PbZnNiO4 (Imma, no. 74)
functional: HSE06
calculated band gap: 1.51 eV

Ti5Nb2Mo4 (P-1)
functional: r2SCAN
field gradient Vzz (Nb): -2.14 ×10²¹ V/m²
field gradient's asymmetry (Nb): 0.62
quadrupole coupling size (Nb): 16.5 MHz
highest NQR line (Nb): 2.67 MHz